Calculated properties

| Crystal | Space group | Case | Theory | Remark | Result | measured |
|---|---|---|---|---|---|---|
| SnBaO$_2$ | P4mm | -2.25% biaxial strain in the (001) plane, other dimensions held | r2SCAN | - | ΔE vs. the undeformed cell 12.61 meV/atom; ⟨σ$_∥$⟩ (tension positive) -4.867 GPa | - |
| rock-salt ScN | Fm-3m | +2.4% biaxial strain in the (001) plane | PBEsol | - | density ρ 4.222 g/cm3; average nearest-neighbor distance 2.211 Å; shortest Sc–neighbor distance in the first coordination shell 2.211 Å; distance from Sc to its farthest first-shell neighbor 2.290 Å; (001) out-of-plane strain -1.132 % | unstrained ScN (Fm-3m): density = 4.2 g/cm³ |
| Ru3Pt | Pm-3m | - | r2SCAN | - | stiffness matrix element C44 243.1 GPa; Poisson's ratio (Voigt–Reuss–Hill average) 0.241; polycrystalline P-wave velocity 6.327 km/s; transverse wave speed c$_T$ in a polycrystalline solid 3.696 km/s; Debye characteristic temperature from elastic data 506.8 K | - |
| CaMgF4 | Cmc21 | at 4 GPa | HSE06@PBE | - | calculated minimum direct band gap 9.130 eV | - |
| TiCd$_2$GeO$_6$ | R3 | - | PBEsol+U | - | average electron effective mass 0.31 m_e | - |
| Ta$_2$LuYO$_8$ | C2 | +3% uniaxial strain along [010] | r2SCAN | - | distance from Ta to its farthest first-shell neighbor 1.947 Å; avg. transverse strain ε$_T$ -0.590 % | - |
| NaMnO2 | P2/c | -1.6% biaxial strain in the (010) plane | PBEsol | doubtful | average electron effective mass 1.80 m_e | - |
| Li$_2$AuTi | P4/mmm | - | PBEsol | - | net spin moment 0.40 μ_B/atom | - |
| Mo₄SSeTe₆ | Pm, #6 | - | r2SCAN | - | harmonic mean of the directional hole effective masses 1.788 m_e | - |
| ZnSe | P3m1 | - | revPBE | - | harmonic mean of the directional hole effective masses 0.253 m_e | ZnSe (F-43m): hole mass = 0.6 m_e (density-of-states) |
| HgZnS2 | P3m1 | +3% uniaxial strain along [11-20] | Stillinger-Weber (force field) | - | ΔE vs. the undeformed cell 5.289 meV/atom; applied uniaxial stress (σ > 0 for tension) 2.541 GPa | - |
| MoSnS$_4$ | P-6m2 | - | PBE+D3(BJ) | doubtful: the cell is unstable against strain in DFT | stiffness matrix element C11 184.4 GPa; stiffness matrix element C12 57.78 GPa; stiffness matrix element C13 9.19 GPa; stiffness matrix element C33 50.04 GPa; stiffness matrix element C44 -13.29 GPa | - |
| NiCoWSi$_6$ | P3m1 | at 2.5 GPa | PBE | - | calculated band gap 0.00 eV | - |
| W$_7$Ru | Im-3m | -0.8% uniaxial strain along [111] | GFN1-xTB (tight binding) | - | ΔE vs. the undeformed cell 1.317 meV/atom; applied uniaxial stress (σ > 0 for tension) -3.338 GPa | - |
| AlIn$_4$BN$_6$ | P3m1 | at 16 GPa | HSE06@PBE | - | calculated minimum direct band gap 1.209 eV | - |
| ZnMgSi$_2$N$_4$ | Pc | - | PBEsol | - | average electron effective mass 0.35 m_e | - |